DFT results

According to DFT (r2SCAN), LaY₂BiTe₂ in C2/m has a mean distance from La to its 6 nearest neighbours of 3.230 Å. According to DFT (r2SCAN), LaSc₃Lu₄S₁₂ in Pm has a mean distance from La to its 6 nearest neighbours of 2.923 Å and a mean distance from Sc to its 6 nearest neighbours of 2.725 Å. At the hybrid DFT (HSE06) level, La₅InSc₂O₁₂ in P1 shows a mean distance from La to its 6 nearest neighbours of 2.421 Å.